DFT results

r²SCAN predicts that Ta_Hf in hafnium oxide (Pca2_1) (remark: some electrons of Ta_Hf(-3) may be the host's own) has an E(3-/-) - E_VBM of 4.51 eV.
r2SCAN+rVV10 predicts that the (0001) surface of CrVS4 (P-6m2) (terminated by S over V and, on the other side, terminated by S over Cr) has an average surface formation energy of 0.18 J m⁻², a work of cleavage of 23.0 meV/Å² and an azimuthally averaged mean surface stress (tensile > 0) of 0.0 N/m.
r²SCAN gives the (001) surface of La4NiSn8 (Pmm2) (ending in Sn over La) an electron work function of 3.6 eV.
r2SCAN+rVV10 with HSE06 band edges gives Mg_Dy in RbDyS2 (R-3m) (Δμ at the growth limit of lowest defect ΔHf) a midgap formation energy of 0.35 eV.